First-principles data

Calculations on the reaction HfCp(NMe2)3 → Hf(C5H5)(NMe2)2* + NMe2* (HfCp(NMe2)3 = (cyclopentadienyl)tris(dimethylamido)hafnium) at a full inhibitor layer of butanethiol (bound by BuSH → C4H9S* + ½ H2; 6.1 per nm²), less one molecule per cell, on bare Cu(111) slab (1.48 nm² periodic slab model) with rev-vdW-DF2//r²SCAN+rVV10 (remark: not checked against measurements; a surface atom is drawn up, over an unknown barrier; from a constrained structure, not a true saddle; its electronic state is in doubt) yield an ETS relative to the separated reactants of 3.27 eV, an activation energy Ea referenced to the adsorbed state of 3.91 eV and an increase in TS energy caused by the inhibitor, relative to the uninhibited surface, each at its best site of 3.46 eV.

With LAK on r²SCAN geometries, we obtain for GaN (P63mc) with Te on 1.39% of the N sites (6.1×10²⁰ cm⁻³) (periodic array of neutral dopants, at the undoped r2SCAN lattice, no spin-orbit coupling) (remark: not checked against measurements) a scattering potential of the dopant for conduction electrons (product of cell volume and r.m.s. matrix element, wave vector change 0.40 Å⁻¹, 0.65 eV from the band edge) of 110 eV Å³.

With r²SCAN+rVV10, we obtain for the reaction O-[C5H13O2Si]* + Hf(MeCp)2Me(OMe) → O-Hf(MeCp)2(OMe)* + [C5H13O2Si]Me (Hf(MeCp)2Me(OMe) = methoxo(methyl)bis(methylcyclopentadienyl)hafnium) at a full inhibitor layer of trimethoxy(propyl)silane (bound by Si(nPr)(OMe)3 + H* → SiC5H13O2* + CH4O; 2.8 per nm²), less one molecule per cell, on amorphous SiO2 with 4.1 OH per nm² (1.45 nm² cell) (remark: not checked against measurements; one patch of a glass that a learned potential made; the separated products may be too high; the slab has a lower form) an overall reaction energy, separated reactants to separated products of -0.52 eV.

Calculations on the initial uptake of WCl5 with no inhibitor on clean W(110) vs. methylated amorphous SiO2 as a proxy for SiOCH, with Si-CH3 and OH densities of 2.8 and 1.4 nm⁻² (precursor supplied at 10 Pa) with transition-state theory on rev-vdW-DF2//r²SCAN+rVV10 (no better than guessing on published processes) (remark: this method missed its lab check on sticking probabilities; first steps on ideal surfaces, not a film's selectivity; one patch of a glass that a learned potential made; the slab may have a lower form; this approach missed its lab check on selectivity; uptake on W(110) may be too high) yield a log10[uptake rate on W(110) / uptake rate on SiOCH] at 250 °C of 3.3, a log10[uptake rate on W(110) / uptake rate on SiOCH] at 400 °C of 3.7 and a log10[uptake rate on W(110) / uptake rate on SiOCH] at 550 °C of 3.9.

Calculations on HF adsorbed on Ru(0001) precovered with 5.9 N per nm² (1.02 nm² cell) with rev-vdW-DF2 yield a q_Bader(ads) of -0.01 e, an adsorption-induced work function shift Δφ of -0.10 eV and an upper end of the adsorbate's harmonic vibrational spectrum of 3463 cm^-1.

With ωB97M-V//ωB97X-D3(BJ), we obtain for the gas-phase ligand exchange Ni(CH2CHCH2)2 + AlH3 → NiH(CH2CHCH2) + AlH2(CH2CHCH2) (remark: not checked against measurements) an enthalpy of the singlet transition state for step 2 of 2 relative to the separated reactants at 298 K of -97.4 kJ/mol.

With r²SCAN+rVV10, we obtain for a slab model of the monoclinic HfO2 (110) surface (P21/c, free-standing, 4 cation layers) (clean slab) (remark: not checked against measurements) an average surface M–O_2c bond length of 1.98 angstrom, a mean QTAIM charge of surface O with 2 nearest-neighbour cations of -1.24 e, an average surface M–O_3c bond length of 2.10 angstrom and a mean QTAIM charge of surface O with 3 nearest-neighbour cations of -1.31 e.

Calculations on the gas-phase reaction InCl2(NHEt) → InCl2 + NHEt with CCSD(T)//PBE0-D3(BJ) (remark: not checked against measurements) yield a bond dissociation energy at 298 K (as an enthalpy) of 264.9 kJ/mol.

Calculations on tetragonal (P42/nmc) Hf0.5Zr0.5O2 with Ge on 18.8% of the cation sites (stress-free, one quasi-random Hf13Zr13Ge6O64 cell) with r²SCAN+rVV10 (remark: this method missed its lab check; the polar phase is strongly distorted; the tetragonal cell is distorted, and is tetragonal only on average) yield an energy above the polar orthorhombic phase (Pca2_1) of -38.0 meV per formula unit.

With ωB97M-V/SMD//B3LYP-D4, we obtain for the aqueous cleavage of the Si-O bond of Si(OH)2F-OSiH3 (a cluster model of SiO2) by OH⁻ (no further explicit waters, etchant at 1 mol/L, associative path) (remark: this method missed its lab check; the change with temperature is unreliable; with so few waters the separated reactants lie too high, so the etchant seems too reactive) an effective activation Gibbs energy at 80 °C (maximum rise above the lowest preceding minimum, reactants included) of 54.3 kJ/mol and a base-10 logarithm of the per-bond Eyring rate in s⁻¹ at 80 °C and an etchant concentration of 1 mol L⁻¹ of 4.8.

With r²SCAN with a full core hole, we obtain for an O atom (neighbours Zn at 2.08 Å (which has 4 O), In at 2.09 Å (6 O), In at 2.11 Å (5 O), In at 2.21 Å (6 O)) in amorphous In-Ga-Zn oxide (In:Ga:Zn = 4:1:1) (defect-free, quenched sample 3, 1 eV broadening, energy scale calibrated to ZnO's measured peak) (remark: such values missed their lab check; a learned potential made the glass) an O K-edge onset energy (σ = 0.25 Mb) of 531.94 eV, a spectral centroid Ec of the oxygen K-edge absorption in the range 528 to 548 eV of 538.43 eV, an O K-edge NEXAFS peak position (1st of 2) of 533.5 eV and an O K-edge photoabsorption peak location (no. 2 of 2) of 539.4 eV.

With r²SCAN+rVV10//rev-vdW-DF2, we obtain for MoO(OH)(ads) on Mo(321) (remark: the same calculation in rev-vdW-DF2 missed its lab check) an E_form (ref. Mo(s), H2O(g), H2(g)) of -3.00 eV.

Calculations on the surface obtained from the bare (111) face of bixbyite-structured In2O3 by exchanging 1.7 O per nm² for 2 F apiece (in-plane supercell area: 1.78 nm2) with r²SCAN+rVV10 yield a mean Bader charge of added F bonded to 2 In of -0.78 e and a mean F-In bond length for added F bonded to 2 In of 2.237 angstrom.

With r²SCAN, we obtain for Si substituting for Ta in WC-type tantalum(III) nitride (remark: a doubtful electronic state; not checked against measurements) an algebraically smallest eigenvalue of Pij, the elastic dipole tensor (positive if the crystal expands) of -6.9 eV, a second-largest principal component of the elastic dipole tensor (positive if the defect expands the lattice) of -6.9 eV and a P1 (elastic dipole principal values ordered P1 ≥ P2 ≥ P3, positive for dilatation of the crystal) of 5.7 eV.

Calculations on one triplet O2 molecule in hydrogenated a-SiCN containing 39 atom % H (Si36N22C28H54 supercell) with PBE0-D3(BJ) on r²SCAN+rVV10 geometries (remark: not checked against measurements; the glass is a bond-switching model; the search can miss sites where the gas takes an electron or reacts) yield an insertion energy at the most favorable site (from the gas phase, negative when bound, median across 5 cells) of -0.20 eV.

With transition-state theory on RPBE//r²SCAN+rVV10, we obtain for the etch step *AlBr + *Br → AlBr2(g) (the Al is an adatom, and takes Br from the terrace) on NiAl(110) with 1.1 Br per nm² on the terrace (in-plane supercell area: 0.92 nm2) (remark: not checked against measurements; a higher saddle may lie on the way; the products lie above the transition state) a log10 of the rate constant for crossing the barrier (in s⁻¹) at 25 °C of 11.3, a log10 of the rate constant for crossing the barrier (in s⁻¹) at 250 °C of 11.8 and a log10 of the rate constant for crossing the barrier (in s⁻¹) at 600 °C of 12.1.

Calculations on a freestanding AlN thin film with (110) surfaces and 3 cation layers derived from the Fm-3m rocksalt structure (clean slab) with one-shot HSE06 on r²SCAN+rVV10 orbitals and geometries (remark: not checked against measurements) yield an energy of the crystal that it was cut from relative to the bulk wurtzite (P63mc) phase of 314.4 meV per cation.

Calculations on gaseous TaCl4(NSi2H6) (name: tetrachloro(disilylamido)tantalum) with ωB97X-D3(BJ) yield a Ta partial atomic charge (Hirshfeld) of 0.66 e, a least positive chlorine partial atomic charge (Hirshfeld) of -0.15 e, a most positive stockholder (Hirshfeld) charge of any Cl atom of -0.14 e and a Hirshfeld charge on the disilylamido ligand of -0.08 e.

With HSE06, we obtain for a substitutional Co dopant in germanium-I (energetically preferred configuration in each charge state) an isotropic elastic dipole in charge state -2 with the Fermi level at the VBM (positive for lattice expansion) of 0.5 eV.

Calculations on the etch reaction CuO(s) + 2 HCOOH(g) → Cu(HCOO)2(g) + H2O(g) of bulk CuO (P21/c) with HSE06-D3(BJ)//r²SCAN+rVV10 (remark: only r2SCAN+rVV10 has a lab check's verdict; r2SCAN+rVV10 distorts this crystal's cell) yield an energy change of the overall reaction per etched atom of 0.78 eV.

With rev-vdW-DF2//r²SCAN+rVV10, we obtain for the reaction O-[C5H13O2Si]* + HfCl4 → O-HfCl3* + [C5H13O2Si]Cl at a full inhibitor layer of trimethoxy(propyl)silane (bound by Si(nPr)(OMe)3 + H* → SiC5H13O2* + CH4O; 1.8 per nm²) on TiN(111) + 1 ML O (next-layer N sites) + 1/3 ML H (on O) (1.62 nm² periodic slab model) (remark: not checked against measurements; from a constrained structure, not a true saddle) an ETS relative to the separated reactants of 3.65 eV and an activation energy Ea referenced to the adsorbed state of 4.14 eV.

Calculations on the reaction AsF2Br(g) + e⁻ → AsF2⁻(g) + Br(g) with PBE0-D3(BJ)//ωB97X-D3(BJ) (remark: not checked against measurements) yield a reaction threshold energy from thermochemistry at 0 K of 1.82 eV.

Calculations on the complexation equilibrium [WOCl(OH)2(H2O)2] + H⁺ + Cl⁻ ⇌ [WOCl2(OH)(H2O)2] + H2O in aqueous medium with ωB97M-V/SMD//B3LYP-D4 with 12 explicit outer waters (remark: not checked against measurements, and ωB97M-V/SMD's mean absolute error on binding constants is 1.8 log units) yield a log K value for the reaction at 25 °C of 1.2 and a standard reaction Gibbs energy at 25 °C of -6.6 kJ/mol.

Calculations on the gas-phase dissociative ionization e⁻ + PMe → P + CH3⁺ + 2 e⁻ with PBE0-D3(BJ)//ωB97X-D3(BJ) (remark: not checked against measurements) yield a reaction threshold energy from thermochemistry at 0 K of 12.80 eV.

With r²SCAN-D4//ωB97X-D3(BJ), we obtain for e + MoCl2(CO)2 → Cl + MoCl(CO)2+ + 2e (dissociative ionization, gas phase) (remark: not checked against measurements; a ground state's spin is unsure) a reaction threshold energy from thermochemistry at 0 K of 12.11 eV.

Calculations on an O atom (neighbours Zn at 1.86 Å (which has 4 O), Zn at 1.89 Å (4 O), In at 2.08 Å (5 O)) in amorphous In-Ga-Zn oxide (In:Ga:Zn = 1:1:4) (defect-free, quenched sample 4, 1 eV broadening, energy scale calibrated to ZnO's measured peak) with r²SCAN with a full core hole (remark: such values missed their lab check; a learned potential made the glass) yield an O K-edge onset energy (σ = 0.25 Mb) of 531.52 eV, a spectral centroid Ec of the oxygen K-edge absorption in the range 528 to 548 eV of 538.45 eV, an O K-edge NEXAFS peak position (1st of 3) of 534.7 eV, an O K-edge photoabsorption peak location (no. 2 of 3) of 536.8 eV and an E_peak (O K-edge absorption, peak 3 of 3) of 546.8 eV.

Calculations on the gas-phase ligand exchange SiH(N(CH3)2)3 + Al(CH3)3 → Si(CH3)(N(CH3)2)3 + AlH(CH3)2 with ωB97X-D3(BJ) yield a length of the newly formed Si–C bond in the first product of 1.87 angstrom, a Mayer bond index for the Si-C bond formed in the first product of 1.18, a Hirshfeld charge q(Si) in the first product of 0.45 e, a distance between the newly bonded Al and H atoms in the second product of 1.59 angstrom, a Mayer bond order (MBO) of the newly formed Al–H bond in the second product of 0.94 and a Hirshfeld atomic charge of Al in the second reaction product of 0.55 e.

With rev-vdW-DF2, we obtain for a 6-atom Ag cluster on 4H-SiC(0001), with one H on each top Si atom (lowest form found, unreacted with the surface) (remark: the same calculation in r2SCAN+rVV10 missed its lab check; a larger cell may hold a lower, longer shape) a cluster binding energy per atom vs. separated adatoms on the surface (positive = bound) of 1.33 eV, an energy required to detach a single atom from the cluster onto the bare surface as an isolated adatom of 2.17 eV, an energy per atom above the bulk-metal reference of 1.19 eV, a binding energy per atom relative to free atoms (positive = bound) of 1.58 eV, a dissociation energy into adsorbed 4-atom and 2-atom clusters of 1.80 eV and a dissociation energy into adsorbed 3-atom and 3-atom clusters of 2.73 eV.

With rev-vdW-DF2//r²SCAN+rVV10, we obtain for the reaction [C6H5N]H* + HfCp2Me2 → [C6H5N]Hf(C5H5)2Me* + CH4 (HfCp2Me2 = bis(cyclopentadienyl)dimethylhafnium) at a full inhibitor layer of aniline (bound by aniline → C6H6N* + ½ H2; 2.0 per nm²) on bare W(110) (1.48 nm² cell) (remark: not checked against measurements) an ETS relative to the separated reactants of 0.14 eV, an activation energy Ea referenced to the adsorbed state of 0.96 eV, a ΔE_rxn (separated reactants → adsorbed products) of -1.84 eV and an overall reaction energy, separated reactants to separated products of -1.64 eV.

With PBE0-D3(BJ)//ωB97X-D3(BJ), we obtain for the gas-phase ion-pair formation e⁻ + GaMe(Me-amd) → Ga(Me-amd)⁺ + CH3⁻ + e⁻ (Me-amd: N,N'-dimethylacetamidinato) (remark: not checked against measurements) a reaction threshold energy from thermochemistry at 0 K of 8.59 eV.

Calculations on an O atom (of a hydroxyl; neighbours Ga at 1.82 Å (which has 4 O), In at 2.13 Å (6 O); H at 1.010 Å; 1.01 Å from the defect) at interstitial H (charge +1; as a hydroxyl; nearest metals Ga at 2.3 Å, Ga at 2.3 Å, Zn at 2.4 Å, Zn at 2.5 Å and In at 2.6 Å) in In-Ga-Zn oxide (amorphous, 2:2:1 metal atomic ratio) with LAK with a full core hole on r²SCAN geometries (remark: such values missed their lab check; a learned potential made the glass; includes a lasting rearrangement of the glass) yield an O K-edge onset energy relative to that of the same atom in the defect-free cell of 1.11 eV and an O K-edge XANES centroid shift (same atom, with defect minus without) of 1.16 eV.

With ωB97M-V//PBE0-D3(BJ), we obtain for gaseous RuHF5 (remark: a species has a lower, rearranged form) an electronic ground-state spin multiplicity of 3.